Q: What does r2SCAN meta-GGA give for an O atom (bonded to 1 In, 1 Ga and 2 Zn; 3.03 Å from the defect) at an O vacancy (charge 0; the missing O was bonded to 2 In and 1 Ga; nearest metals In at 1.5 Å, Ga at 1.7 Å, In at 2.5 Å, Zn at 3.2 Å and In at 3.5 Å) in amorphous InGaZnO₄ with a low mass density of 5.53 g cm⁻³ (remark: not checked against measurements; a learned potential made the glass; with the core hole its sign may differ)?
A: The initial-state oxygen 1s core-electron binding energy minus its mean value in the film without defects is -0.26 eV and the O 1s BE shift (initial state only, same atom, defective minus pristine) is 0.11 eV.